1. ZrCu2Sn2 (I4/mmm): DFT (r2SCAN) D_calc 8.007 g cm⁻³, avg. NN distance r_NN 2.676 Å, a-axis lattice constant 3.963 Å, c-axis length 12.04 Å, avg. NN distance at the Sn site (5 neighbors) 2.604 Å
2. AgTa (C2/m, #12): DFT (PBEsol) D_calc 14.21 g cm⁻³, avg. NN distance r_NN 2.799 Å, mean interatomic distance between silver and its 12 nearest neighbouring atoms 2.883 Å
3. Zn4SeTe3 (P4/mmm): DFT (r2SCAN) D_calc 6.686 g cm⁻³, avg. NN distance r_NN 2.723 Å, a-axis lattice constant 3.977 Å, c-axis length 11.36 Å, avg. NN distance at the Zn site (6 neighbors) 2.822 Å
4. TiAg2BeSe4 (I-4, #82): DFT (r2SCAN) D_calc 5.239 g cm⁻³, avg. NN distance r_NN 2.363 Å, a-axis lattice constant 5.857 Å, c-axis length 10.87 Å, avg. NN distance at the Ti site (4 neighbors) 2.405 Å
5. RbICl2 (P6_3/mmc, #194): hybrid DFT (HSE06) D_calc 2.452 g cm⁻³, avg. NN distance r_NN 2.754 Å, a-axis lattice constant 5.338 Å, c-axis length 15.55 Å, avg. NN distance at the Rb site (6 neighbors) 3.358 Å
6. NiMo2Ti3 (P4/mmm, #123): DFT (r2SCAN) D_calc 7.288 g cm⁻³, avg. NN distance r_NN 2.679 Å, a-axis lattice constant 3.125 Å, c-axis length 9.197 Å, avg. NN distance at the Ni site (14 neighbors) 2.843 Å
7. KPO3 (R3m, #160): DFT (r2SCAN) D_calc 2.377 g cm⁻³, avg. NN distance r_NN 1.724 Å, a-axis lattice constant 5.792 Å, avg. NN distance at the P site (3 neighbors) 1.479 Å; vs lab value: KPO3 (phase not stated): density 2.393 g/cm³
8. CuRu4MoNb2 (P4/mmm, #123): DFT (PBEsol) D_calc 10.77 g cm⁻³, avg. NN distance r_NN 2.655 Å, a-axis lattice constant 4.303 Å, c-axis length 6.241 Å, avg. NN distance at the Cu site (14 neighbors) 2.831 Å
9. ZrGe2CuN (P4/mmm): DFT (r2SCAN) D_calc 6.689 g cm⁻³, avg. NN distance r_NN 2.311 Å, a-axis lattice constant 4.281 Å, c-axis length 4.255 Å, avg. NN distance at the Ge site (2 neighbors) 2.140 Å
10. ordered Ta0.25Nb0.75Se2 (R3m, #160): r2SCAN+D3(BJ) D_calc 6.839 g cm⁻³, avg. NN distance r_NN 2.580 Å, a-axis lattice constant 6.922 Å, c-axis length 19.16 Å, mean interatomic distance between tantalum and its 6 nearest neighbouring atoms 2.584 Å, mean interatomic distance between niobium and its 6 nearest neighbouring atoms 2.602 Å
11. RhRbCs2F6 (R-3, #148): DFT (PBEsol) D_calc 4.859 g cm⁻³, avg. NN distance r_NN 2.276 Å, a-axis lattice constant 6.527 Å, c-axis length 15.79 Å, mean interatomic distance between cesium and its 6 nearest neighbouring atoms 3.174 Å, mean interatomic distance between rubidium and its 6 nearest neighbouring atoms 2.623 Å
12. Cu3Si (P4/mmm, #123): DFT (PBEsol) D_calc 7.872 g cm⁻³, avg. NN distance r_NN 2.531 Å, a-axis lattice constant 3.580 Å, c-axis length 3.601 Å, mean radius of the first coordination shell around the copper site 2.535 Å